DFT results

compound & symmetry & functional & cell volume per atom [Å³/atom] \\
\hline
Li16Fe8AlB7O32 & C2 & DFT-HSE06 & 9.6 \\